Calculated properties

Crystal  Space group  Case  Functional  Remark  Result
gas-phase reaction Cu(Me-amd) → Cu + Me-amd  -  Me-amd: N,N'-dimethylacetamidinato  PBE0-D3(BJ)  not checked against measurements  bond dissociation enthalpy, ΔH_298 236.7 kJ/mol; ΔS_rxn at 298 K and 1 bar 125 J/(mol K)
Nb segregant at the coincidence interface between Cu(111) and β-Si₃N₄(0001)  -  one impurity atom per 0.50 nm², near-coincidence match of 9:1 surface cells, in-plane rotation 0°, misfit accommodated by straining Si₃N₄ -0.3% and -0.3%  RPBE  the same calculation in r2SCAN missed its lab check; an idealized interface, with no sites tried inside the Si3N4; the conductor would break within itself first; the fracture surfaces are metastable; includes a transfer of charge that parted faces wouldn't have  free-surface minus interface segregation energy per solute atom (Rice-Wang, negative = embrittling), with the solute on the Si₃N₄ fracture surface -0.24 eV
a-HfO₂/a-InGaZn₄O₇ interface with a nearby oxygen vacancy  -  site in the amorphous InGaZn₄O₇ film, 0.6 Å off interface 1, bonds to 1 gallium, 1 hafnium and 1 zinc  HSE  one site in one model; one charge is only metastable; the glass itself may hold the carrier; a nearby site is lower; a lower state of another sort isn't counted; includes a wider rearrangement of the stack; not converged with the cell's size; a lower structure may be missing; this method missed its lab check  Et − Ev (+2/0), a-HfO₂ 2.68 eV; depth of the (+2/0) defect level below the conduction band edge of amorphous HfO₂ 2.87 eV
gas-phase dissociation In(NHMe)⁻ → In⁻ + NHMe  -  -  ωB97M-V//ωB97X-D3(BJ)  not checked against measurements; an atom's spin-orbit lowering may be too small; more diffuse functions might bind the anion more  dissociation energy at 0 K 2.49 eV
reduced-density amorphous InGaZnO₄ (ρ = 5.53 g cm⁻³)  -  Ga atom (bonded to 4 O; 3.56 Å from the defect) at interstitial H (charge -1; as H on metal; nearest metals Zn at 1.6 Å, Zn at 1.7 Å, Zn at 2.9 Å, Zn at 3.1 Å and In at 3.3 Å)  LAK on r2SCAN geometries  such values missed their lab check; a learned potential made the glass; usually not the lowest form at this charge  nuclear quadrupole coupling constant C_Q of ⁷¹Ga 19.0 MHz
monoclinic (P21/c) HfO2 with Al on 6.25% of the cation sites and compensating vacancies on 1.56% of the O sites  -  clamped to the polar phase's (111) plane at 0% biaxial strain, in its own lowest orientation, one quasi-random Hf30Al2O63 cell  DFT-LDA  not checked against measurements; the monoclinic phase is strongly distorted  shortest axis of the pseudocubic unit cell 4.994 Å; median of the three pseudocubic lattice parameters 5.081 Å; longest pseudocubic axis 5.283 Å
F at the Σ3 (112)[1-10] symmetric tilt grain boundary in fcc Al  -  one solute atom per 0.78 nm²  r²SCAN  only its sign was checked against measurements  Rice-Wang strengthening energy per solute atom (positive = strengthening, negative = embrittling), solute left at its as-cleaved site -0.71 eV; segregation-induced change in ideal work of fracture per unit area, solute staying at its as-cleaved site -0.15 J/m^2
added nitrogen atom in amorphous Ti₄₂Si₈N₅₀  -  average over simulation cells, lowest-energy site half occupied, in equilibrium with N₂ treated as an ideal gas  PBEsol on rescaled r2SCAN geometries  not checked against measurements; the glass itself settled at a site, which makes this unsure; a most stable site has a host atom moved to another place, and a lower one may have been missed; a learned potential made the glass  log₁₀(p/bar) of the gas at 25 °C -66.2; log₁₀(p/bar) of the gas at 100 °C -51.1; log₁₀(p/bar) of the gas at 400 °C -24.4
vanadium  Im3̄m, cubic  carbon interstitial, lowest-energy site, C coordinated by 6 V, relative to C in diamond  PBEsol on rescaled r2SCAN geometries  the same calculation in r2SCAN missed its lab check on heats of solution; run without spin, though r2SCAN would give the crystal moments  solution energy without ZPE correction -1.04 eV
gaseous TiF2(NH2)⁻  -  singlet, anion of: amidodifluorotitanium  B2GP-PLYP-D3(BJ)//ωB97X-D3(BJ)  a ground state's spin is unsure  singlet-to-triplet electronic energy change -0.10 eV
2H-WS2 (P63/mmc) with As on 1.56% of the S sites (5.7×10²⁰ cm⁻³)  -  bulk layered crystal, periodic array of neutral dopants, at the undoped r2SCAN+rVV10 lattice, no spin-orbit coupling  TASK on r2SCAN+rVV10 geometries  not checked against measurements  Fermi level penetration into the valence band (rigid bands of the pure host, same hole density) 0.371 eV; Fermi-level density of states N(EF) for the same number of holes in rigid host bands 2.5e+21 per eV per cm³
bare Mo(110)  -  In atom (in C2H6In; bonded to 2 C, and to 4 Mo of the surface) of the adsorbed product of the step InMe3 → InMe2* + Me*, coverage 0.89 per nm²  r2SCAN ΔSCF on r2SCAN+rVV10 geometries  not checked against measurements; the product may have lower forms  core-level In 3d5/2 binding-energy shift (relative to In bonded to 3 C in gaseous InMe3, after adding the adsorbate-free surface's work function) -2.11 eV; initial-state part of the In 3d5/2 shift (relative to In bonded to 3 C in gaseous InMe3, after adding the adsorbate-free surface's work function) 1.03 eV; final-state (screening) part of the In 3d5/2 shift (relative to In bonded to 3 C in gaseous InMe3, after adding the adsorbate-free surface's work function) -3.14 eV
clean (110) facet of W  -  tetrakis(dimethylamido)zirconium adsorbed on a full inhibitor layer of (dimethylamino)trimethylsilane (bound by SiMe3(NMe2) → SiC5H14N* + ½ H2; 2.0 per nm²), less one molecule per cell,, A = 1.48 nm² per cell  r2SCAN+rVV10  not checked against measurements  molecular ΔE_ads (negative for binding) -2.33 eV
thermal AB-cycle ALD of WSi₂ (A = WCl₆, B = SiH₃Cl) on Si-terminated tetragonal WSi₂(112)  -  doses: 10 Pa for 2 s then 100 Pa for 10 s, with 5 s purges  a mean-field microkinetic model on RPBE//rev-vdW-DF2 (worse than guessing on published processes)  this model missed its lab check; some by-products' volatility is assumed; saturation is unsure, as dense layers rebuild the surface; no growth of WSi2; that may be false, as this functional puts deposition too far uphill; not yet steady  net growth per cycle (GPC) of Si at 100 °C -0.014 atoms/nm²; net growth per cycle (GPC) of W at 100 °C 0.00 atoms/nm²
isolated neutral Pd–Ag diatomic system  -  energies in the center-of-mass system, collision at zero impact parameter, lowest state found  scalar-relativistic Hartree-Fock  not checked against measurements  r_min(E = 1000 eV) 0.702 Å; r_min(E = 3000 eV) 0.506 Å
Al(CH₃)₂Cl on the (0001) surface of ruthenium  -  -  detailed balance with unit sticking on optB88-vdW//rev-vdW-DF2  the same calculation in rev-vdW-DF2 missed its lab check on binding energies; some starts fell apart, so it may be short-lived  lg(k_des/s⁻¹) at T = 200 °C -0.3; lg(k_des/s⁻¹) at T = 300 °C 2.9; lg(k_des/s⁻¹) at T = 400 °C 5.1
amorphous Ga-Zn oxide (Ga:Zn = 1:5)  -  O atom (bonded to 4 Zn; 2.61 Å from the defect) at an O vacancy holding one H (charge -1; as H on metal; the missing O was bonded to 2 Ga and 1 Zn; nearest metals Ga at 1.7 Å, Zn at 1.8 Å, Ga at 2.5 Å, Zn at 3.1 Å and Zn at 3.3 Å)  r²SCAN  such values missed their lab check; a learned potential made the glass; metals trap two of the electrons, and in HSE06 such forms are almost never as stable as charge +1; the sign means little, as η is near 1  C_Q (e²qQ/h) of ¹⁷O -1.70 MHz; EFG asymmetry parameter η 0.95
bare TiN(100) surface  -  reaction MoO2Cl2 → MoO2Cl* + Cl* at a full inhibitor layer of pyridine (bound by pyridine → C5H4N* + ½ H2; 4.5 per nm²), less one molecule per cell,, A = 1.78 nm² per cell  r2SCAN+rVV10  not checked against measurements  reaction energy from the separated reactants to the adsorbed products -2.12 eV
isolated neutral Sc–Hf diatomic system  -  energies in the center-of-mass system, collision at zero impact parameter, lowest state found  scalar-relativistic LDA  not checked against measurements; lacks spin-orbit coupling, which matters here  r_min(E = 1 eV) 1.741 Å; r_min(E = 3 eV) 1.665 Å; r_min(E = 10 eV) 1.512 Å; r_min(E = 30 eV) 1.312 Å; r_min(E = 100 eV) 1.056 Å
amorphous Ga2O3  -  O atom (of a hydroxyl; neighbours Ga at 1.88 Å (which has 4 O), Ga at 1.99 Å (5 O); H at 0.983 Å; 0.98 Å from the defect) at interstitial H (charge +1; as a hydroxyl; nearest metals Ga at 2.4 Å, Ga at 2.5 Å, Ga at 2.7 Å, Ga at 3.1 Å and Ga at 3.3 Å), 1 eV broadening, energy scale calibrated to ZnO's measured peak  LAK with a full core hole on r2SCAN geometries  such values missed their lab check; a learned potential made the glass; includes a lasting rearrangement of the glass  O K-edge absorption onset at a cross section of 0.25 Mb 534.21 eV; O K-edge XAS centroid (528–548 eV) 539.70 eV; photon energy of the 1st of 3 absorption maxima at the oxygen K edge 536.6 eV; photon energy of O K-edge absorption peak 2 of 3 539.0 eV; hν at O K-edge XAS peak 3 of 3 542.5 eV
aqueous-phase deprotonation reaction C₆H₁₆NO₃⁺ → C₆H₁₅NO₃ + H⁺  -  ligand, in any protonation state: triethanolamine  ωB97M-V/SMD//B3LYP-D4 with no outer waters and a literature proton hydration energy  this method missed its lab check; the method's mean absolute error on like measurements is 3.0 log units  −log₁₀ Ka (T = 25 °C) 8.7; standard free energy of reaction (ΔG°_r, 25 °C) 49.5 kJ/mol
β-Ga₂O₃:H (C2/m) with [H] = 1.6×10²¹ cm⁻³ (2.78% of the O sites)  -  periodically repeated neutral dopants, site with 3 Ga neighbors (1 tetrahedrally coordinated), r2SCAN lattice constants of the pristine host, site symmetry m, no SOC  TASK on r2SCAN geometries  not checked against measurements; another form is close in energy, and other methods may prefer it  penetration of the Fermi level into the conduction band of the impurity-free host with as many electrons in a uniform positive background 1.288 eV
C40 VSi2(0001) / 7 atomic planes of Ta-terminated rock-salt TaN(111) / C40 VSi2(0001) junction  -  layers named in order from the bottom, domain matching 3:7:3 in surface cells, strain within 3.1%, close-packed rows offset in azimuth by 18° then 18° relative to the preceding layer  r²SCAN  an idealized interface  areal net Bader charge density of the lower VSi₂ slab -2.8 e/nm²; net sheet charge density of the TaN (Bader partitioning) 5.5 e/nm²; upper-VSi₂ net Bader charge per unit area -2.7 e/nm²
cobalt aluminide  Pm3̄m, cubic  isolated 1.2 nm thick (110) slab, slab of 6 atomic layers, ordered N adlayer (8.9 atoms/nm²) on the top surface  r2SCAN on rescaled PBEsol geometries  -  N(EF) per atom of the conductor 0.379 states/(eV atom)
gaseous InMe2(NSi2H6)  -  name: (disilylamido)dimethylindium  ωB97M-V without VV10//ωB97X-D3(BJ)  -  dipole moment μ 2.78 D
isolated neutral Ru–Pb diatomic system  -  lowest electronic state found, unrestricted calculation  scalar-relativistic r2SCAN  spin-contaminated, so the true ground state's may differ  N↑ − N↓ at 0.5 Å separation 0.00; N↑ − N↓ at 1.6 Å separation 0.00; N↑ − N↓ at 2.4 Å separation 2
amorphous Al2O3 on amorphous In3GaZn2O8  -  added F atom (bonded to 1 Zn at 2.07 Å and 1 In at 2.15 Å with an angle of 86°; 4.2 Å into the amorphous In3GaZn2O8 from the interface) at an O vacancy with added 2 F (charge 0; 6.6 Å into the amorphous In3GaZn2O8 from the interface) in a stack  HSE  one small model of the interface; includes a wider rearrangement of the stack  ground-state F partial charge from intrinsic atomic orbitals -0.63 e
InAg₂Mg  Fm3̄m, cubic  -  PBEsol + Boltzmann transport with electron-phonon scattering  the same calculation in r2SCAN missed its lab check; the lattice has imaginary phonons at 295 K in one or more functionals  resistivity due to electron-phonon scattering at 295 K 6.33 μΩ·cm; carrier mean free path of the electrons at 295 K, as the ρλ product over the electron-phonon resistivity 18.7 nm
perovskite SrTiO₃ supercell of 4 formula units with 1 Ti replaced by Zn and another 2 by Nb  -  lowest-energy config. found, stress = 0, SG P1, pseudocubic a ≤ b ≤ c  GGA-PBEsol  the same calculation in r2SCAN+rVV10 missed its lab check; the cell is polar, so this may be a frozen ferroelectric's response; omits the quantum motion that keeps real SrTiO3 non-polar  soft phonon frequency for polarization along a 73 1/cm; soft phonon frequency for polarization along b 60 1/cm; soft-mode frequency ωs in the c direction 189 1/cm; fractional soft-mode contribution to ε_ion along a 0.39; relative contribution of the soft mode to the lattice dielectric constant along b 0.20; ratio of the soft-mode dielectric strength to the ionic permittivity along c 0.27
amorphous Si3N4 with 4.3 NH2 and 4.3 NH per nm²  -  reaction NH2* + APTES → C9H22NO3Si* + NH3 (APTES = (3-aminopropyl)triethoxysilane), 1.16 nm² cell  ωB97M-V//r2SCAN+rVV10  r2SCAN+rVV10 missed its lab check on barriers; crowded by its periodic images; its edge-sharing tetrahedra may be unusually reactive; one patch of a glass that a learned potential made; the slab has a lower form  transition-state energy relative to the adsorbed state 1.88 eV; transition-state energy relative to the separated reactants 0.45 eV
hydroxylated (0001) surface of α-quartz SiO₂ with 9.7 geminal Si-OH groups per nm²  -  etch step (*O)2Si(OH)2 + H2O(g) → (*O)Si(OH)3 + *OH (H2O breaking the Si-O back bond, with a neighbouring group of the surface as the proton's relay), simulation cell of 1.44 nm²  transition-state theory on r2SCAN+rVV10  this method missed its lab check on barriers; a higher saddle may lie on the way  log10 of the reaction rate per free site in s⁻¹ from the gas phase at 1 Torr and 25 °C -21.2; log10 of the reaction rate per free site in s⁻¹ from the gas phase at 1 Torr and 250 °C -11.6; log10 of the reaction rate per free site in s⁻¹ from the gas phase at 1 Torr and 600 °C -6.4; base-10 logarithm of the first-order rate constant in s⁻¹ for reaction of the adsorbed reactant at 25 °C -19.3; base-10 logarithm of the first-order rate constant in s⁻¹ for reaction of the adsorbed reactant at 250 °C -6.1; base-10 logarithm of the first-order rate constant in s⁻¹ for reaction of the adsorbed reactant at 600 °C 0.9
gas-phase reaction Al(CH3)Br2 → AlBr2 + CH3  -  -  optB88-vdW//PBE0-D3(BJ)  not checked against measurements  reaction enthalpy at 298 K 319.2 kJ/mol